Calculated properties

| crystal | case | functional | remark | result |
|---|---|---|---|---|
| α-cristobalite SiO2(101) with 2.4 OSiMe3 and 2.4 OH per nm² | surface C atom (bonded to 2 H and Si, and to C of the adsorbate; 0.3 Å below the adsorbate-free surface's top heavy atom) beside reacted CF2 (turned into CHF2 (with H from the slab, on C)), coverage 0.61 per nm² | r²SCAN on r²SCAN+rVV10 geometries | one of several forms of this termination; other products may be lower | Bader atomic charge q(C) in the electronic ground state -0.60 e; final-state Bader charge of C, including the core-hole charge -1.36 e |
| clean C54-TiSi2(001) slab | C atom (bonded to 3 H and Si; one of 3 alike) of intact adsorbed SiMe3Cl, surface concentration Γ = 0.64 nm⁻² | r²SCAN on r²SCAN+rVV10 geometries | the thin slab distorts; the surface is metastable, as it has a lower form; at best metastable, as a reacted form is lower | Bader atomic charge q(C) in the electronic ground state -0.75 e; range of initial-state C 1s core-level shifts among like atoms (max − min) 0.24 eV |
| Ru(0001), with a full layer of H in fcc hollows | C atom (in C5H9N2, which has no bond to the surface; bonded to H, C and N; one of 2 alike) of reacted 1,3-dimethylimidazol-2-ylidene (turned into C5H9N2 (with H from the slab, with no bond to the surface)), coverage 0.99 per nm² | r²SCAN on r²SCAN+rVV10 geometries | other products may be lower | Bader atomic charge q(C) in the electronic ground state 0.32 e |
| 4H-SiC | substitutional Ti impurity at the Si site, 4H polytype, charge 0, on the Si site with 4 C at 1.88 to 1.89 Å, atom: C with 3 Si at 1.86 to 1.87 Å and 1 Ti at 2.00 Å, 2.0 Å from the defect | r2SCAN | - | ground-state q_Bader(C) -2.51 e; Bader charge difference Δq of C (defective minus pristine crystal) 0.22 e |
| AlN(10-10) fully covered with Al-NH2 and N-H groups (one NH2 per top Al, one H per top N) | C atom (in C2H7AlN; bonded to 2 H, C and Al) of the adsorbed product of the step N-AlEt2* + NH3 → N-AlEt(NH2)* + C2H6 (earlier: AlEt3 monomer binds at N-H and loses Et as C2H6), surface concentration Γ = 1.08 nm⁻² | r²SCAN on r²SCAN+rVV10 geometries | the product may have lower forms | Bader atomic charge q(C) in the electronic ground state -0.55 e; final-state Bader charge of C, including the core-hole charge -1.29 e; number of electrons gained by the adsorbate on core-hole formation from Bader analysis, which overestimates the charge transfer 0.15 |
| F-terminated Si(100)-(2×1) (one F per dimer atom) | C atom (in C5H13AlO; bonded to H, O and 2 C) of reacted AlMe2(OiPr) (turned into C5H13AlFO (with F from the slab, on Si)), surface concentration Γ = 0.85 nm⁻² | r²SCAN on r²SCAN+rVV10 geometries | other products may be lower; less sure, as electrons probably drifted into a level that the hole pulls down | final-state Bader charge of C, including the core-hole charge -0.61 e; number of electrons gained by the adsorbate on core-hole formation from Bader analysis, which overestimates the charge transfer 0.17 |
| Ir(111)-(2×2) with 0.25 ML of O in fcc sites | C atom (in C5H4N; bonded to H, N and C) of reacted pyridine (split into C5H4N (on Ir and O) and H (on Ir)), surface concentration Γ = 0.98 nm⁻² | r²SCAN on r²SCAN+rVV10 geometries | other products may be lower | Bader atomic charge q(C) in the electronic ground state 0.39 e; final-state Bader charge of C, including the core-hole charge -0.75 e; number of electrons gained by the adsorbate on core-hole formation from Bader analysis, which overestimates the charge transfer 0.64 |
| uncovered, distorted (100) face of TaN in its cubic phase | C atom (in C5H7O; bonded to 2 C, and to Ta of the surface) of reacted acetylacetone (enol) (split into C5H7O (on Ta) and OH (on Ta)), surface concentration Γ = 0.65 nm⁻² | r²SCAN on r²SCAN+rVV10 geometries | the thin slab distorts; the surface is metastable, as it has a lower form; other products may be lower | Bader atomic charge q(C) in the electronic ground state -0.38 e; final-state Bader charge of C, including the core-hole charge -1.22 e; number of electrons gained by the adsorbate on core-hole formation from Bader analysis, which overestimates the charge transfer 1.12 |
| bare TiN(100) | C atom (in C3H7Cl2Si; bonded to 2 H, C and Si) of reacted Si(nPr)Cl3 (split into C3H7Cl2Si (on Ti) and Cl (on Ti)), coverage 0.86 per nm² | r²SCAN on r²SCAN+rVV10 geometries | other products may be lower; the hole is probably overscreened in this small cell; a charge-transfer final state, so the main line may lie higher | final-state Bader charge of C, including the core-hole charge -1.36 e; number of electrons gained by the adsorbate on core-hole formation from Bader analysis, which overestimates the charge transfer 0.48 |
| amorphous Si3N4 with 4.3 NH2 and 4.3 NH per nm² | C atom (in C4F5; bonded to 2 F and C) of reacted hexafluorobutadiene (split into C4F5 (on N) and F (on Si)), coverage 0.86 per nm² | r²SCAN on r²SCAN+rVV10 geometries | one small patch, and a learned potential made the glass; the surface is metastable, as it has a lower form; other products may be lower | Bader atomic charge q(C) in the electronic ground state 1.06 e |
| pristine Rh(111) | C atom (bonded to H and 2 C, and to Rh of the surface; one of 3 alike) of intact adsorbed pyridine, surface concentration Γ = 1.01 nm⁻² | r²SCAN on r²SCAN+rVV10 geometries | - | Bader atomic charge q(C) in the electronic ground state -0.09 e; final-state Bader charge of C, including the core-hole charge -1.20 e; number of electrons gained by the adsorbate on core-hole formation from Bader analysis, which overestimates the charge transfer 0.85; range of initial-state C 1s core-level shifts among like atoms (max − min) 0.08 eV |
| OH-terminated amorphous InGaZnO4 (6.9 OH nm⁻²) | C atom (in C4H10Al; bonded to 3 H and C; C-C 1.54 Å) of reacted AlEt3 (split into C4H10Al (on O) and C2H5 (on Ga)), surface concentration Γ = 0.86 nm⁻² | r²SCAN on r²SCAN+rVV10 geometries | one small patch, and a learned potential made the glass; the surface is metastable, as it has a lower form; other products may be lower | Bader atomic charge q(C) in the electronic ground state -0.01 e; final-state Bader charge of C, including the core-hole charge -1.08 e; number of electrons gained by the adsorbate on core-hole formation from Bader analysis, which overestimates the charge transfer 0.12 |
| adsorbate-free (111) surface of CoSi2 with Si/Co/Si as its top three atomic layers | C atom (bonded to H, O and 2 C) of intact adsorbed iPrOH, surface concentration Γ = 0.91 nm⁻² | r²SCAN on r²SCAN+rVV10 geometries | - | Bader atomic charge q(C) in the electronic ground state 0.40 e; final-state Bader charge of C, including the core-hole charge -0.67 e; number of electrons gained by the adsorbate on core-hole formation from Bader analysis, which overestimates the charge transfer 0.48 |
| pristine Mo(110) | C atom (bonded to 3 H and Si; one of 3 alike) of intact adsorbed SiMe3(OEt), surface concentration Γ = 0.89 nm⁻² | r²SCAN on r²SCAN+rVV10 geometries | - | Bader atomic charge q(C) in the electronic ground state -0.76 e; range of initial-state C 1s core-level shifts among like atoms (max − min) 0.38 eV |
| OH-terminated amorphous Al2O3 (7.2 OH nm⁻²) | C atom (bonded to 3 H and B; C-B 1.61 Å) of intact adsorbed BMe3, surface concentration Γ = 0.90 nm⁻² | r²SCAN on r²SCAN+rVV10 geometries | one small patch, and a learned potential made the glass; the surface is metastable, as it has a lower form | Bader atomic charge q(C) in the electronic ground state -0.56 e; final-state Bader charge of C, including the core-hole charge -1.32 e; number of electrons gained by the adsorbate on core-hole formation from Bader analysis, which overestimates the charge transfer 0.07 |
| clean, dimerized Si0.5Ge0.5(100) with p(2x2) dimer buckling | C atom (in C2H5; bonded to 2 H and C, and to Si of the surface) of reacted AlEt3 (split into C4H10Al (on Ge) and C2H5 (on Si)), surface concentration Γ = 0.82 nm⁻² | r²SCAN on r²SCAN+rVV10 geometries | one random arrangement of the alloy; other products may be lower | Bader atomic charge q(C) in the electronic ground state -0.64 e; final-state Bader charge of C, including the core-hole charge -1.36 e; number of electrons gained by the adsorbate on core-hole formation from Bader analysis, which overestimates the charge transfer 0.27 |